Ge(111) contacted by VPt was studied in r²SCAN with HSE06 band edges (remark: this method failed its lab check), where its electron barrier equals 0.61 eV and its hole barrier equals 0.04 eV. Within r²SCAN with HSE06 band edges, Ge(001) contacted by NiB (remark: this method failed its lab check) is found to have an electron barrier of 0.63 eV and a hole barrier of 0.03 eV. Within r²SCAN with hybrid band edges, a film of amorphous Lu2O3 on In2AsP (remark: a learned potential made the glass; this method failed its lab check) is found to have an electron barrier of 2.565 eV and a hole barrier of 2.186 eV. Within r²SCAN+rVV10 with HSE06 band edges, IrO2(100) deposited on Sr3V2O8(01-12) (remark: this method failed a lab check: a barrier's change between two metals on one substrate) is found to have an electron barrier of 2.57 eV and a hole barrier of 2.66 eV. Within r²SCAN with HSE06 band edges, Si(001) contacted by Ni3Si, with Se segregated at the interface (remark: this method failed its lab check) is found to have an electron barrier of 0.19 eV and a hole barrier of 0.93 eV. Within r²SCAN+rVV10 with HSE06 band edges, ZrRu(111) deposited on Mg4Nb2O9(0001) (remark: this method failed a lab check: a barrier's change between two metals on one substrate) is found to have an electron barrier of 0.61 eV and a hole barrier of 4.64 eV. Within r²SCAN with HSE06 band edges, ErH2 on AlGaN2(0001) (remark: this method failed its lab check; 4f levels left out) is found to have an electron barrier of 1.49 eV and a hole barrier of 2.69 eV. Within r²SCAN with HSE06 band edges, GaN(10-10) contacted by MoNi4 (remark: this method failed its lab check) is found to have an electron barrier of 1.02 eV and a hole barrier of 2.13 eV. Ru2Si on GaAs(110) was studied in r²SCAN with HSE06 band edges (remark: this method failed a lab check: a barrier's change between two contacts on one III–V crystal; this method failed a lab check: a barrier's change between two nitrides or other such compounds on Si or Ge), where its electron barrier equals 0.54 eV and its hole barrier equals 0.68 eV. Within r²SCAN+rVV10 with HSE06 band edges, Os(0001) on a Ta2O5(100) substrate is found to have an electron barrier of 1.29 eV. Within r²SCAN+rVV10 with HSE06 band edges, Au(111) on YF3(010) (β-YF3 structure) is found to have an electron barrier of 4.51 eV. Within r²SCAN+rVV10 with HSE06 band edges, monolayer HfSe2 on Mo(100) (remark: this method failed a lab check: a barrier's change between two contacts, against spectra) is found to have an electron barrier of 0.237 eV and a hole barrier of 0.899 eV. Within r²SCAN with HSE06 band edges, ZnTe(110) contacted by ScSb (remark: this method failed its lab check) is found to have an electron barrier of 0.34 eV and a hole barrier of 1.62 eV. the VTe2/phosphorene monolayer junction was studied in r²SCAN+rVV10 with HSE06 band edges (remark: this method failed a lab check: a barrier's change between two contacts, against spectra), where its electron barrier equals 0.938 eV and its hole barrier equals 0.579 eV. Co2Si(100) deposited on TaVO5(100) was studied in r²SCAN+rVV10 with HSE06 band edges (remark: this method failed a lab check: a barrier's change between two metals on one substrate), where its electron barrier equals 0.17 eV and its hole barrier equals 3.32 eV. a film of amorphous Zr0.7Al0.3O1.85 on WS2 monolayer was studied in r²SCAN with hybrid band edges (remark: a learned potential made the glass; this method failed its lab check), where its electron barrier equals 1.855 eV and its hole barrier equals 2.085 eV.